HF adsorbed on monolayer MoSe2 (freestanding), coverage 0.66 × 10¹⁴ cm⁻², molecular state | r²SCAN+rVV10 (remark: not checked against measurements) | adsorption energy E_ads (negative = exothermic): -0.16 eV